Simulation summary

According to ωB97M-V//PBE0-D3(BJ), the gas-phase reaction TiCl3(NHiPr) → TiCl3 + NHiPr (remark: not checked against measurements; unsure, as CCSD(T) disagrees) has a bond dissociation enthalpy at 298 K of 305.1 kJ/mol, a Gibbs energy of reaction at 298 K and 1 bar of 249 kJ/mol, a Gibbs energy of reaction at 500 K and 1 bar of 208 kJ/mol and a Gibbs energy of reaction at 700 K and 1 bar of 168 kJ/mol.